With HSEsol, we obtain for Ir2ZnGa (space group Fm-3m) an electronic DOS in a window of about ±0.2 eV centered on the Fermi energy of 0.177 states/eV per atom and an average Fermi velocity of 12.87 10⁵ m/s.
Calculations on CuV2 (space group No. 69) with GGA-PBEsol yield an electronic DOS in a window of about ±0.2 eV centered on the Fermi energy of 0.802 states/eV per atom, an average Fermi velocity of 3.365 10⁵ m/s, an isotropic shear modulus μ (Hill approximation) of 58.48 GPa, a Hill-averaged Young's modulus of 158.8 GPa, an intraband plasma frequency ωp (isotropic average) of 5.251 eV and a ρ × λ (directional average) of 7.881 10⁻¹⁶ Ω m².
Calculations on Ca2HgNBi (space group P4/mmm) with rVV10 yield an electronic DOS in a window of about ±0.2 eV centered on the Fermi energy of 0.339 states/eV per atom.
With v2-sregTM, we obtain for PbCdAg2S2Se2 (space group No. 42) an electronic DOS in a window of about ±0.2 eV centered on the Fermi energy of 0.111 states/eV per atom.
Calculations on Cu2RhTi (space group No. 139) with SCAN yield an electronic DOS in a window of about ±0.2 eV centered on the Fermi energy of 0.396 states/eV per atom and an average Fermi velocity of 4.139 10⁵ m/s.
Calculations on NiMoTi2 (space group No. 225) (constrained to the Ti2MoAl lattice) with DFT-LDA yield an electronic DOS in a window of about ±0.2 eV centered on the Fermi energy of 0.578 states/eV per atom, an average Fermi velocity of 3.199 10⁵ m/s and a maximum site-projected spin moment of 0.000 μ_B.
Calculations on TiHf2Te6 (space group No. 164) with HSE12s+SOC yield an electronic DOS in a window of about ±0.2 eV centered on the Fermi energy of 0.218 states/eV per atom.
With HSE06 hybrid DFT, we obtain for Ti4MoCo3 (space group P4/mmm) an electronic DOS in a window of about ±0.2 eV centered on the Fermi energy of 0.638 states/eV per atom, a c11 of 206.0 GPa, a c12 of 278.9 GPa, a c13 of 92.75 GPa, a c33 of 360.5 GPa and a c44 of 49.76 GPa.